Computed values

Formula & Space group & Method & Result \\
\hline
triclinic CuCo2P2O8 & P-1 & r2SCAN+U shifted to the HSE06 gap & long-wavelength limit of the optical refractive index n∞ 1.77; optical dielectric constant 3.13; real refractive index (589 nm) 1.80; Δn(λ → ∞) 0.131; birefringence (λ = 589 nm) 0.160; Abbe number 30 \\
glaserite-type V2LuRb3O8 & - & r2SCAN shifted to the HSE06 gap & long-wavelength limit of the optical refractive index n∞ 1.84; optical dielectric constant 3.38; real refractive index (589 nm) 1.88; Δn(λ → ∞) 0.044; birefringence (λ = 589 nm) 0.046; Abbe number 30 \\
orthorhombic AsClF2 & Ama2 & r2SCAN+rVV10 shifted to the HSE06 gap & long-wavelength limit of the optical refractive index n∞ 1.70; optical dielectric constant 2.88; real refractive index (589 nm) 1.72; Δn(λ → ∞) 0.240; birefringence (λ = 589 nm) 0.267; Abbe number 35 \\
monoclinic VCsOCl4 & C2 & r2SCAN+rVV10 shifted to the HSE06 gap & long-wavelength limit of the optical refractive index n∞ 1.92; optical dielectric constant 3.69; real refractive index (589 nm) 2.04; Δn(λ → ∞) 0.186; birefringence (λ = 589 nm) 0.314; direct absorption edge (α = 1 μm⁻¹) 2.63 eV \\
Ruddlesden–Popper TiPrNaO4 & - & r2SCAN shifted to the HSE06 gap & long-wavelength limit of the optical refractive index n∞ 2.00; optical dielectric constant 4.00; real refractive index (589 nm) 2.04; Δn(λ → ∞) 0.061; birefringence (λ = 589 nm) 0.060; Abbe number 33 \\
MnAuBr6 & C2/m & r2SCAN+U+rVV10 shifted to the HSE06 gap & long-wavelength limit of the optical refractive index n∞ 2.64; optical dielectric constant 6.99; real refractive index (589 nm) 3.21; Δn(λ → ∞) 0.672; birefringence (λ = 589 nm) 2.098; direct absorption edge (α = 1 μm⁻¹) 1.42 eV \\
triclinic NiNa2Si4O10 & P-1 & r2SCAN+U shifted to the HSE06 gap & long-wavelength limit of the optical refractive index n∞ 1.57; optical dielectric constant 2.45; real refractive index (589 nm) 1.58; Δn(λ → ∞) 0.016; birefringence (λ = 589 nm) 0.017; Abbe number 64 \\
monoclinic V3MgCu4KO13 & P2_1/m & r2SCAN shifted to the HSE06 gap & long-wavelength limit of the optical refractive index n∞ 2.08; optical dielectric constant 4.32; real refractive index (589 nm) 2.16; Δn(λ → ∞) 0.117; birefringence (λ = 589 nm) 0.124; Abbe number 17 \\
tetragonal Co3ZnCa8Si8O28 & P-4 & r2SCAN+U shifted to the HSE06 gap & long-wavelength limit of the optical refractive index n∞ 1.69; optical dielectric constant 2.85; real refractive index (589 nm) 1.71; Δn(λ → ∞) 0.001; birefringence (λ = 589 nm) 0.000; Abbe number 54 \\
orthorhombic C4H8Cl3MnN & Cmc2_1 & r2SCAN+rVV10 shifted to the HSE06 gap & long-wavelength limit of the optical refractive index n∞ 1.68; optical dielectric constant 2.81; real refractive index (589 nm) 1.70; Δn(λ → ∞) 0.110; birefringence (λ = 589 nm) 0.119; Abbe number 49 \\
orthorhombic NbS8P2 & Cmce & r2SCAN+rVV10 shifted to the HSE06 gap & long-wavelength limit of the optical refractive index n∞ 2.32; optical dielectric constant 5.40; real refractive index (589 nm) 2.47; Δn(λ → ∞) 0.248; birefringence (λ = 589 nm) 0.336; direct absorption edge (α = 1 μm⁻¹) 2.45 eV \\
orthorhombic Ba3As2O & Pbam & r2SCAN+rVV10 shifted to the HSE06 gap & long-wavelength limit of the optical refractive index n∞ 2.73; optical dielectric constant 7.43; real refractive index (589 nm) 2.93; Δn(λ → ∞) 0.152; birefringence (λ = 589 nm) 0.208; direct absorption edge (α = 1 μm⁻¹) 1.46 eV \\
triclinic C12H32CuF2N4O4 & P-1 & r2SCAN+rVV10 shifted to the HSE06 gap & long-wavelength limit of the optical refractive index n∞ 1.57; optical dielectric constant 2.47; real refractive index (589 nm) 1.59; Δn(λ → ∞) 0.034; birefringence (λ = 589 nm) 0.040; Abbe number 62 \\
monoclinic AgO2F2 & C2/m & r2SCAN+rVV10 shifted to the HSE06 gap & long-wavelength limit of the optical refractive index n∞ 1.72; optical dielectric constant 2.95; real refractive index (589 nm) 1.83; Δn(λ → ∞) 0.454; birefringence (λ = 589 nm) 0.653; direct absorption edge (α = 1 μm⁻¹) 2.58 eV \\
monoclinic KBSe4 & C2/c & r2SCAN+rVV10 shifted to the HSE06 gap & long-wavelength limit of the optical refractive index n∞ 2.29; optical dielectric constant 5.26; real refractive index (589 nm) 2.52; Δn(λ → ∞) 0.515; birefringence (λ = 589 nm) 0.716; direct absorption edge (α = 1 μm⁻¹) 2.20 eV \\
triclinic C22H18CuN2O18Yb2 & P-1 & r2SCAN+rVV10 shifted to the HSE06 gap & long-wavelength limit of the optical refractive index n∞ 1.65; optical dielectric constant 2.71; real refractive index (589 nm) 1.67; Δn(λ → ∞) 0.211; birefringence (λ = 589 nm) 0.245; Abbe number 32 \\